Compound; Space group; System; Functional; Remark; Distance from the C atom to its nearest neighbour, F (charge +2) [Å]; Displacement of the C atom from the lattice site (charge +2) [Å]; Distance from the C atom to its nearest neighbour, F (charge 0) [Å]; Displacement of the C atom from the lattice site (charge 0) [Å]; Distance from the C atom to its nearest neighbour, F (charge -1) [Å]; Displacement of the C atom from the lattice site (charge -1) [Å]
CaF2; Fm-3m, cubic; C_Ca center; DFT-HSE06; this charge state isn't settled; 1.29; 0.77; 1.29; 1.21; 1.29; 1.48